- LiAg₇ in Fm3̄m, no. 225: DFT (LDA) arithmetic mean of the Voigt and Reuss shear moduli 39.47 GPa, Young's modulus (Voigt–Reuss–Hill average) 106.6 GPa, elastic stiffness constant C11 147.3 GPa, elastic stiffness constant C12 104.9 GPa, elastic stiffness constant C44 59.76 GPa
- HfSiO4 in I41/amd: DFT-PBE minimum optical phonon frequency ω_min at the Γ point (imaginary modes negative) 144.8 cm⁻¹
- cubic BaTiO₃: DFT-PBE electron effective mass 0.61 m_0 [experiment: BaTiO3 (P4mm): electron mass 6.5 m_e (n-type)]
- ordered W₀.₂₅Mo₀.₇₅S₂ in Imm2, no. 44, (010) biaxial strain, ε = +1%: PBE+D3(BJ) (remark: doubtful) electron effective mass 0.62 m_0
- L12 Pt3Zn in Pm-3m: DFT-PBE density of states N(E) averaged over approximately E_F ± 0.2 eV 0.846 states/eV per atom, average Fermi velocity 4.504 10⁵ m/s
- AgInSn₂ in P6̄m2, no. 187, -3% axial strain in the [112̄0] direction: DFT (LDA) uniaxial normal stress (compression negative) -0.649 GPa
- ordered In₀.₅Ga₀.₅AlS₃ in Cm, no. 8: DFT (LDA) atomic volume 22.9 Å^3/atom
- Cd₂ZnSe₃ in I4̄m2, no. 119: MS2 ΔH_f -0.59 eV per atom
- ZrSiC₂ in P6₃mc, no. 186: DFT-PBE a-axis length 3.380 Å, lattice parameter c 10.90 Å, theoretical density 4.415 g/cm^3, average nearest-neighbor distance 1.964 Å
- open-framework Si (Si24): vdW-DF-C09 electron effective mass 0.30 m_0 [experiment: Si (phase not stated): electron mass 0.19 m_e (lowest value of the anisotropic mass)]
- Sc2In2AlN5 in R3m, -0.75% uniaxial strain along [0001]: DFT-PBEsol atomic volume 11.1 Å^3/atom
- Sn2GeSiO8 in Pm, +1.5% biaxial strain in the (001) plane: HSE06@PBE calculated bandgap energy 2.75 eV
- ordered Hg₀.₅Zn₀.₅Se in P3m1, no. 156: DFT-PBEsol atomic volume 25.6 Å^3/atom
- WTaS₃Te in P3m1, no. 156, keeping the WReS₃Te lattice: PBE+D3(BJ) average nearest-neighbor distance 2.484 Å, mean distance between the tantalum site and the 6 closest atoms 2.462 Å
- CaGa₄O₇ in C2/c, no. 15, -2% axial strain in the [001] direction: GFN1-xTB (tight binding) energy relative to the unstrained structure 1.858 meV per atom, uniaxial normal stress (compression negative) -2.215 GPa
- Co₂PtNiP₂ in P6̄2m, no. 189: SevenNet-l3i5 (machine-learned potential) ΔH_f -0.38 eV per atom